Calculated properties

hexagonal Br6GeRb2 (P63mc, No. 186) by r²SCAN+rVV10 => formation energy -1.24 eV/atom
monoclinic Fe2Ni2PSi (P21/m, No. 11), without spin polarization by r²SCAN => formation energy -0.21 eV/atom
Ca2CuIrO6 (P-1) by r²SCAN => formation energy -1.80 eV/atom
trigonal As2K2Se6Zr (P-3, No. 147) by r²SCAN+rVV10 => formation energy -0.96 eV/atom
tetragonal Ge4NaOs (I4/mcm, No. 140), without spin polarization by r²SCAN => formation energy 0.02 eV/atom
monoclinic Li7Na3S5 (Cm, No. 8) by r²SCAN+rVV10 => formation energy -1.43 eV/atom
NaZnAs (P-6m2) by r²SCAN+rVV10 => formation energy -0.48 eV/atom
RbCa2IO6 (P-31m) by GGA-PBE => formation energy -1.73 eV/atom